Formula & Symmetry & Method & Remark & Result \\
\hline
trigonal Sr3ZnGe2O8 & P-3m1, #164 & HSE06 hybrid DFT & - & optical permittivity ε_opt 3.31; refractive index (RI) 1.82; double refraction 0.063; sub-gap reflectivity R 0.085; electronic part of the polarisability (α_el) 19.8 Å³ per formula unit \\
tetragonal Rb3MgH5 & I4/mcm, #140 & HSE06 hybrid DFT & - & optical permittivity ε_opt 2.71; refractive index (RI) 1.65; double refraction 0.009; sub-gap reflectivity R 0.060; electronic part of the polarisability (α_el) 16.6 Å³ per formula unit \\
triclinic AsOF3 & P1, #1 & HSE06 hybrid DFT & - & optical permittivity ε_opt 2.25; refractive index (RI) 1.50; double refraction 0.129; sub-gap reflectivity R 0.040; electronic part of the polarisability (α_el) 4.46 Å³ per formula unit \\
KInBr3 & P-3 & r²SCAN and r²SCAN+rVV10 & - & optical permittivity ε_opt 3.43; lattice contribution to the permittivity ε_latt 3.72; refractive index (RI) 1.85; double refraction 0.090; sub-gap reflectivity R 0.089; electronic part of the polarisability (α_el) 17.8 Å³ per formula unit \\
cubic Ca2RuH6 & Fm-3m, #225 & r2SCAN meta-GGA & - & optical permittivity ε_opt 4.31; lattice contribution to the permittivity ε_latt 6.58; refractive index (RI) 2.08; double refraction 0.000; sub-gap reflectivity R 0.122; electronic part of the polarisability (α_el) 11.6 Å³ per formula unit \\
tetragonal Ba(PF6)2 & P-4m2, #115 & HSE06 hybrid DFT & - & optical permittivity ε_opt 1.81; refractive index (RI) 1.34; double refraction 0.004; sub-gap reflectivity R 0.022; electronic part of the polarisability (α_el) 11.2 Å³ per formula unit \\
PbBAsO5 & P31 & HSE06 hybrid DFT & - & optical permittivity ε_opt 3.54; refractive index (RI) 1.88; double refraction 0.050; sub-gap reflectivity R 0.094; electronic part of the polarisability (α_el) 11.2 Å³ per formula unit \\
monoclinic SbAsTe3 & C2/m, #12 & r²SCAN and r²SCAN+rVV10 & - & optical permittivity ε_opt 33.8; lattice contribution to the permittivity ε_latt 65.8; refractive index (RI) 5.81; double refraction 2.134; sub-gap reflectivity R 0.499; electronic part of the polarisability (α_el) 34.4 Å³ per formula unit \\
triclinic C16H14FeN6S4 & P-1, #2 & HSE06 hybrid DFT & - & optical permittivity ε_opt 3.10; refractive index (RI) 1.76; double refraction 0.169; sub-gap reflectivity R 0.076; electronic part of the polarisability (α_el) 47.4 Å³ per formula unit \\
cubic Mg6NiO8 & Fm-3m, #225 & r²SCAN+U & - & optical permittivity ε_opt 3.66; lattice contribution to the permittivity ε_latt 4.77; refractive index (RI) 1.91; double refraction 0.000; sub-gap reflectivity R 0.098; electronic part of the polarisability (α_el) 16.2 Å³ per formula unit \\
In3PS3 & Pmn21 & HSE06 hybrid DFT & - & optical permittivity ε_opt 6.02; refractive index (RI) 2.45; double refraction 0.040; sub-gap reflectivity R 0.177; electronic part of the polarisability (α_el) 27.4 Å³ per formula unit \\
monoclinic Mg3Se2S & Cc, #9 & HSE06 hybrid DFT & - & optical permittivity ε_opt 4.10; refractive index (RI) 2.02; double refraction 0.001; sub-gap reflectivity R 0.115; electronic part of the polarisability (α_el) 18.0 Å³ per formula unit \\
defect chalcopyrite HgAl2S4 & - & HSE06 hybrid DFT & - & optical permittivity ε_opt 5.06; refractive index (RI) 2.25; double refraction 0.076; sub-gap reflectivity R 0.148; electronic part of the polarisability (α_el) 21.9 Å³ per formula unit \\
double perovskite Cs2KScCl6 & - & r²SCAN and r²SCAN+rVV10 & has imaginary modes & optical permittivity ε_opt 2.68; refractive index (RI) 1.64; double refraction 0.000; sub-gap reflectivity R 0.058; electronic part of the polarisability (α_el) 27.0 Å³ per formula unit; maximum polar-mode LO frequency ω_LO 357 cm^-1 \\
orthorhombic Mg3MoN3 & Cmcm, #63 & r²SCAN+U and PBEsol+U & has imaginary modes & optical permittivity ε_opt 10.5; refractive index (RI) 3.25; double refraction 1.387; sub-gap reflectivity R 0.280; electronic part of the polarisability (α_el) 15.8 Å³ per formula unit; maximum polar-mode LO frequency ω_LO 823 cm^-1 \\
orthorhombic Cs2Ni3Se4 & Fmmm, #69 & HSE06 hybrid DFT & - & optical permittivity ε_opt 5.80; refractive index (RI) 2.41; double refraction 0.460; sub-gap reflectivity R 0.171; electronic part of the polarisability (α_el) 34.4 Å³ per formula unit \\